Calculations on rhombohedral MgMnRu₂ (space group No. 166) (+3% (0001) biaxial strain) with hybrid DFT (HSE06) yield a N(E) within ~0.4 eV of EF of 0.631 states/eV per atom, an electron spin polarization in an energy window around EF of -28.88 % and a largest on-site spin moment of 3.859 Bohr magnetons.
With DFT (r2SCAN), we obtain for orthorhombic BaPbSn₂O₆ (space group No. 38) a computed bandgap energy of 1.85 eV.